Computed values

Boltzmann equation in r2SCAN+U predicts that Br8 Li5 Mo1 [Cmmm] has a r2SCAN+U BTE mode-averaged phonon linewidth normalized by frequency at room temperature of 16.27 %.

r2SCAN+D4 gives As8Se3 [R-3m] a formation energy per atom of -0.04 eV per atom.

AMSET without the carriers' screening of phonons (r2SCAN's bands fitted to HSE06's, with spin-orbit coupling) gives ordered CdTe0.75Se0.25 [P-43m] an AMSET hole drift mobility at T = 600 K of 20 cm² V⁻¹ s⁻¹, an AMSET power factor S²σ at optimal hole doping at 600 K of 10.0 μW/(cm K²), an AMSET-predicted Seebeck coefficient α at nh = 10¹⁹ cm⁻³ and T = 600 K of 379 μV/K, a maximum p-type thermoelectric figure of merit at 600 K (assumed κL) of 0.44, an AMSET hole mobility along the second-best axis at 600 K of 20 cm² V⁻¹ s⁻¹ and a hole POP scattering rate at 600 K (undoped crystal) of 132.9 per ps.

HSE06 with spin-orbit coupling predicts that F1 Sb1 Se2 Sr1 [P4/nmm] has a signed inversion gap at the HSE06 level (positive if normal, negative if inverted) of 4.12 eV, a HSE06+SOC band gap of 0.08 eV and a HSE06 topologically non-trivial gap of 0.00 eV.